formula, symmetry, case, method, remark, ΔH_f [eV/atom]
orthorhombic Ba3Ti2SnO9, Cmmm, -, PBE, doubtful: it includes the strain energy of another functional's geometry, -2.7
ZrVCoSi2, I-4m2, -, SevenNet-0 (machine-learned potential), -, -0.7
trigonal NbSnSe4, P-3m1, -, PBE, doubtful: it includes the strain energy of another functional's geometry, -0.5
trigonal PdWS3Se, P3m1, -, rev-vdW-DF2, -, -0.4
Cd3ZnS3Se, R3m, -, PBEsol, -, -0.6
orthorhombic CdZn5Te6, C222, -, LDA, -, -0.3
trigonal InAlPSb, P3m1, -, PET-OMat-S (machine-learned potential), -, -0.2
trigonal Re2S3Se, P3m1, -, PBE, doubtful: it includes the strain energy of another functional's geometry, -0.2
ScNbCl8, P2, -, PBE+D3(BJ), -, -1.7
Li2TaNbSe6, P4/m, -, PBEsol, -, -0.7
rhombohedral In3AlO6, R32, R3 atomic arrangement with 38% mixed pairs, PBEsol, -, -2.0
orthorhombic AsTaSe4, Cmmm, -, PBE, -, -0.3